DFT results

H2 adsorbed on a full inhibitor layer of ethanol (bound by EtOH → C2H5O* + ½ H2; 5.7 per nm²) on clean (0001) surface of ruthenium (1.57 nm² surface unit cell) was studied in r2SCAN+rVV10 (remark: this method missed its lab check on layers' densities and losses; includes a rearrangement of the surface; the adsorbed molecule has a nearly broken bond), where its energy of molecular adsorption, with negative values meaning bound equals -0.25 eV.